First-principles data

crystal & system & functional & remark & result \\
\hline
chlorine-terminated silicon (111) with one chlorine atom on each outermost silicon atom & Ru atom (in O2Ru; bonded to 2 O, and to Cl of the surface) of reacted RuO4 (split into ClO2Ru (with Cl from the slab, on Si) and 2 × O (on Si)), adsorption density 0.87 nm⁻² & r²SCAN ΔSCF on r²SCAN+rVV10 geometries & not checked against measurements; other products may be lower; less sure, as electrons probably drifted into a level that the hole pulls down; less sure for a transition metal in a compound & core-level Ru 3d5/2 binding-energy shift (relative to Ru bonded to 4 O in gaseous RuO4) -7.91 eV; final-state (screening) part of the Ru 3d5/2 shift (relative to Ru bonded to 4 O in gaseous RuO4) -3.42 eV \\
bare (10-10) β-Si3N4 & Ru atom (bonded to 10 C, and to Si of the surface) of intact adsorbed RuCp2, adsorption density 0.76 nm⁻² & r²SCAN ΔSCF on r²SCAN+rVV10 geometries & not checked against measurements; less sure, as electrons probably drifted into a level that the hole pulls down; less sure for a transition metal in a compound & core-level Ru 3d5/2 binding-energy shift (relative to Ru bonded to 10 C in gaseous RuCp2) 2.16 eV; final-state (screening) part of the Ru 3d5/2 shift (relative to Ru bonded to 10 C in gaseous RuCp2) -1.40 eV \\
clean RuAl(110) & surface Ru atom (bonded to 6 Al and 4 Ru, and to 2 C and Co of the adsorbate; 0.2 Å above the adsorbate-free surface's top heavy atom; one of 2 alike) beside intact adsorbed CoCp2, adsorption density 1.00 nm⁻² & r²SCAN ΔSCF on r²SCAN+rVV10 geometries & its lab check passed, but had no case like this; partly dissociated, with a bond stretched by over 18%; may be in another magnetic state; at best metastable, as a reacted form is lower & core-level Ru 3d5/2 binding-energy shift (relative to the substrate's own line) 0.37 eV; initial-state part of the Ru 3d5/2 shift (relative to the substrate's own line) 0.49 eV; final-state (screening) part of the Ru 3d5/2 shift (relative to the substrate's own line) -0.12 eV \\
hydroxylated monoclinic ZrO2(-111) surface (4.5 bridging OH/nm²) & Ru atom (bonded to 7 C) of intact adsorbed tricarbonyl(1,3-cyclohexadiene)ruthenium, adsorption density 0.75 nm⁻² & PBEsol ΔSCF on r²SCAN+rVV10 geometries & not checked against measurements; less sure for a transition metal in a compound & core-level Ru 3d5/2 binding-energy shift (relative to Ru bonded to 7 C in gaseous Ru(chd)(CO)3) -0.51 eV \\
adsorbate-free Cu (100) facet & Ru atom (bonded to H and 6 C, and to 4 Cu of the surface) of intact adsorbed Ru(EtCp)2, adsorption density 0.99 nm⁻² & PBEsol ΔSCF on r²SCAN+rVV10 geometries & not checked against measurements; partly dissociated, with a bond stretched by over 18%; less sure for a transition metal in a compound & core-level Ru 3d5/2 binding-energy shift (relative to Ru bonded to 10 C in gaseous Ru(EtCp)2, after adding the adsorbate-free surface's work function) -1.14 eV \\
bare Ir(111) & Ru atom (bonded to 6 C, and to 4 Ir of the surface) of intact adsorbed RuCp2, coverage 0.98 per nm² & PBEsol ΔSCF on r²SCAN+rVV10 geometries & not checked against measurements; partly dissociated, with a bond stretched by over 18%; at best metastable, as a reacted form is lower; less sure for a transition metal in a compound & core-level Ru 3d5/2 binding-energy shift (relative to Ru bonded to 10 C in gaseous RuCp2, after adding the adsorbate-free surface's work function) -0.19 eV \\